compound	symmetry	case	theory	remark	result
BaSrSnTiO6	Pmm2	-	rigid-ion Morse (force field)	doubtful: the cell and its end members may not have kept one structure	energy of mixing from Ba2SnTiO6 and Sr2SnTiO6 in the P4mm structure 1.851 meV/atom
MgZnCd2O4	Amm2	-	DFT (LDA)	-	hole mass (harmonic mean over directions) 0.255 m_e
TaW2N3	R32	titanium substituting for tantalum (Ti_Ta), biaxial ε∥ = +2% on (0001), doping level 1/4	DFT (r2SCAN)	doubtful: it includes the strain energy of another functional's geometry	substitution energy -2.1 eV
IrCu2Al3	Cmmm	(010) surface plane, 6.3 Å thick	DFT (r2SCAN)	-	density of states within about 0.2 eV of the Fermi level 0.323 states/eV per atom
CrReO4	P-43m	-	PET-OMat-S (machine-learned potential)	-	bulk modulus 30 GPa
SnSi3Ge4	Pmm2	indium substituting for silicon (In_Si) (site 2 of 2), In doping level: 16.7%	TPSS	-	computed gap between filled and empty levels 0.000 eV
NbW4	I4/mmm	-	rev-vdW-DF2	-	density of states within about 0.4 eV of the Fermi level 0.422 states/eV per atom
cristobalite-type AlPO4	I-4	(100) surface, 10.2 Å film	PBE+D3(BJ)	-	ionization energy 8.4 eV